First-principles data

Calculations on Cu23NiO24 [P-1] with r2SCAN+U yield a maximum magnetic moment on an individual atom of 0.65 μ_B, a magnetization of 0.02 T and an energy by which FM order is favored over the best competing order of -33 meV per magnetic atom.